Simulation summary

Q: What does r2SCAN + Boltzmann transport with a constant mean free path give for orthorhombic Nb7B4C4 (Immm) (r2SCAN structure, axes a < b < c) (remark: this method missed its lab check; so anisotropic that a polycrystal's value can lie far from the mean)?
A: The Hall carrier concentration nH at 295 K (from the magnitude of the mean RH) is 1.12 ×10²² cm⁻³ and the Hall mobility per nanometre of carrier mean free path (T = 295 K) is 2.78 cm²/Vs.